Calculated properties

formula  space group  system  method  calculated E_g [eV]
ScGaO3  C2/c, monoclinic  (001) facet, film thickness 7.9 Å  PBEsol  3.04